Computed values

InGaZnO4 in the amorphous state, Ga atom (bonded to 4 O; 3.18 Å from the defect) at interstitial H (charge -1; as H on metal; nearest metals Ga at 1.9 Å, In at 1.9 Å, Ga at 3.2 Å, Ga at 3.2 Å and Ga at 3.4 Å) | LAK on r²SCAN geometries (remark: such values missed their lab check; a learned potential made the glass; usually not the lowest form at this charge; includes a lasting rearrangement of the glass) | ⁷¹Ga quadrupolar coupling constant C_Q: 15.2 MHz